{"compound": "Zr4S7Se", "space_group": "Cm", "system": "sheet, 1 layer", "method": "DFT-r2SCAN", "remark": "doubtful: it includes the strain energy of another functional's geometry", "ΔEf [eV atom⁻¹]": -1.78}
{"compound": "MnRhP", "space_group": "Pnma", "method": "rMS-RPBEl", "remark": "doubtful: it includes the strain energy of another functional's geometry", "ΔEf [eV atom⁻¹]": -0.67}
{"compound": "Ti7Ni3", "space_group": "P63mc", "method": "BLYP", "remark": "doubtful: it includes the strain energy of another functional's geometry", "ΔEf [eV atom⁻¹]": -0.23}
{"compound": "CdPb₂SnTe₄", "space_group": "No. 160", "method": "DFT-PBEsol", "ΔEf [eV atom⁻¹]": -0.32}
{"compound": "Li2Cd2In2Te5Se", "space_group": "P1", "method": "r2SCAN+D4", "ΔEf [eV atom⁻¹]": -0.73}
{"compound": "Ba3ReO6", "space_group": "I4/m", "method": "DFT-r2SCAN", "ΔEf [eV atom⁻¹]": -2.60}
{"compound": "ordered Cu₂SiSe₂.₅S₀.₅", "space_group": "No. 8", "method": "DFT (LDA)", "remark": "doubtful: it includes the strain energy of another functional's geometry", "ΔEf [eV atom⁻¹]": -0.22}
{"compound": "Al₃Au₂Sc₃Zn", "space_group": "No. 8", "method": "DFT-HSE06", "remark": "doubtful: it includes the strain energy of another functional's geometry", "ΔEf [eV atom⁻¹]": -0.67}
{"compound": "SrSi2-type barium disilicide", "method": "DFT-r2SCAN", "ΔEf [eV atom⁻¹]": -0.44, "measured": "BaSi2 (Pnma): formation enthalpy -36.6 kcal/mol (298 K)"}
{"compound": "GaLuO₃", "space_group": "No. 167", "method": "DFT-HSE06", "ΔEf [eV atom⁻¹]": -2.72}
{"compound": "La2Cu3Si", "space_group": "P63/mmc", "method": "DFT-HSE06", "remark": "doubtful: it includes the strain energy of another functional's geometry", "ΔEf [eV atom⁻¹]": -0.33}
{"compound": "Pb2CdTe3", "space_group": "Immm", "method": "r2SCAN+rVV10", "ΔEf [eV atom⁻¹]": -0.45}
{"compound": "BeS₂Zn", "space_group": "No. 33", "method": "DFT (LDA)", "remark": "doubtful: it includes the strain energy of another functional's geometry", "ΔEf [eV atom⁻¹]": -1.03}
{"compound": "Al₈Co₅CuNi₂", "space_group": "No. 38", "method": "BEEF-vdW", "remark": "doubtful: it includes the strain energy of another functional's geometry", "ΔEf [eV atom⁻¹]": -0.55}
{"compound": "CuInSe₄Sn", "space_group": "No. 82", "method": "DFT-PBEsol", "ΔEf [eV atom⁻¹]": -0.37}
{"compound": "potassium monophosphide", "space_group": "No. 19", "method": "DFT-PBEsol", "ΔEf [eV atom⁻¹]": -0.44}
{"compound": "Ag₇Pd₂", "space_group": "No. 162", "method": "r2SCAN+SOC", "remark": "doubtful: it includes the strain energy of another functional's geometry", "ΔEf [eV atom⁻¹]": -0.05}
{"compound": "Rb3K3Cd6As4P2", "space_group": "C2/m", "method": "DFT-r2SCAN", "ΔEf [eV atom⁻¹]": -0.51}
{"compound": "Ni₃Pt₂Si₂", "space_group": "No. 12", "method": "SevenNet-0 (machine-learned potential)", "ΔEf [eV atom⁻¹]": -0.59}
{"compound": "HfZrTi2N4", "space_group": "P4mm", "method": "DFT (LDA)", "remark": "doubtful: it includes the strain energy of another functional's geometry", "ΔEf [eV atom⁻¹]": -2.12}
{"compound": "Ni₈PbSn₃Yb₄", "space_group": "No. 123", "method": "rMS-RPBEl", "remark": "doubtful: it includes the strain energy of another functional's geometry", "ΔEf [eV atom⁻¹]": -0.19}
{"compound": "AgFO", "space_group": "No. 12", "method": "DFT-HSE06", "remark": "doubtful: it includes the strain energy of another functional's geometry", "ΔEf [eV atom⁻¹]": -0.41}
{"compound": "Ag₂AsSbSr", "space_group": "No. 129", "method": "DFT (LDA)", "remark": "doubtful: it includes the strain energy of another functional's geometry", "ΔEf [eV atom⁻¹]": -0.44}
{"compound": "Ba₄Ca₂Sr₃", "space_group": "No. 12", "method": "PET-MAD-S 1.6 (machine-learned potential)", "ΔEf [eV atom⁻¹]": 0.02}